| Compound | Symmetry | Functional | avg. distance from Zr to its 7 NNs [Å] |
|---|---|---|---|
| Zr3Pt2Ni | P21/m | r²SCAN | 2.802 |